Calculated properties

With GFN1-xTB (tight binding), we obtain for WMo2ReS8 in Pmm2 (remark: doubtful: it relaxed to a cell whose proportions differ from the given one's by over 8%) a compression modulus of 54 GPa.